C11H8ClN3O (P-1, no. 2); r2SCAN+rVV10; VB1–VB2 splitting: 0.06 eV
YZrO3 (C2, no. 5); r2SCAN; VB1–VB2 splitting: 0.01 eV
YAgS2 (P3m1); r2SCAN; VB1–VB2 splitting: 0.00 eV
CsNa2Au3Sb2 (R-3m, no. 166); r2SCAN+rVV10; VB1–VB2 splitting: 0.00 eV
Cs2KScF6 (Fm-3m); r2SCAN; VB1–VB2 splitting: 0.00 eV
CsPtIO6 (P312, no. 149); r2SCAN; VB1–VB2 splitting: 0.12 eV
AuAlTe2 (I-42m, no. 121); r2SCAN+rVV10; VB1–VB2 splitting: 0.00 eV
GeS (R3m); r2SCAN+rVV10; VB1–VB2 splitting: 2.61 eV
BaAg2SiSe3S (Cm, no. 8); r2SCAN+rVV10; VB1–VB2 splitting: 1.29 eV
C10H8ClNO (P-1, no. 2); r2SCAN+rVV10; VB1–VB2 splitting: 0.18 eV
C5H3NO5 (C2/c, no. 15); r2SCAN+rVV10; VB1–VB2 splitting: 0.00 eV
C3H4AgN3 (Pna2_1, no. 33); r2SCAN+rVV10; VB1–VB2 splitting: 0.00 eV
Mg3Ta2O8 (Cmce, no. 64); r2SCAN; VB1–VB2 splitting: 0.00 eV
Pb5Ga3F19 (I4cm, no. 108); r2SCAN; VB1–VB2 splitting: 0.12 eV
FrSc5S8 (C2/m, no. 12); r2SCAN; VB1–VB2 splitting: 0.00 eV
Zn2Ge2As3P (C2, no. 5); r2SCAN; VB1–VB2 splitting: 0.02 eV